{"formula": "hydrogenated amorphous silicon carbonitride (SiCN:H) with 39% H (modelled as Si36N22C28H54)", "case": "reaction Si-H + HCl → Si-Cl + H2 of one molecule with one Si-H bond, at one 1.49 Å bond picked as typical, with the attacked Si bonded to 2 H and 2 C, and the leaving H to 1 Si, in the product", "xc": "r²SCAN+rVV10", "remark": "the glass is a bond-switching model", "Bader effective charge of the Si being attacked [e]": 2.76, "AIM charge on the chlorine atom from the reactant molecule [e]": -0.77}
{"formula": "porous organosilicate glass (SiCOH) with two methyl groups to three Si (modelled as Si27C18O45H54)", "case": "reaction Si-O + HF → Si-F + H-O of one molecule with one Si-O bond, at one 1.62 Å bond picked for a low transition state, with the attacked Si bonded to 3 O and 1 C, and the leaving O to 2 Si at an angle of 136° to the bond, at the transition state", "xc": "r²SCAN+rVV10", "remark": "the glass is a bond-switching model; the highest of 2 saddles", "Bader effective charge of the Si being attacked [e]": 3.14, "atoms-in-molecules (AIM) net charge of the leaving oxygen [e]": -1.57, "AIM charge on the fluorine atom from the reactant molecule [e]": -0.82, "Bader charge on the transferred H atom [e]": 0.70}